Simulation summary

* Ti segregant at the N-terminated Ir(111)/TiN(111) coincidence interface, areal solute density 1/1.02 nm⁻², commensurate 16:13 surface cells, θ = 13.9°, ε(TiN) = 0.8%, 0.8%: PBEsol (remark: the same calculation in r2SCAN missed its lab check; an idealized interface, with no sites tried inside the TiN) Rice-Wang change in the work of separation per solute atom (negative if embrittling) (solute on the TiN fracture surface) 0.35 eV